PET-OMat-S (machine-learned potential) run on HfTiSi in P-62m finished: energy of formation = -0.72 eV per atom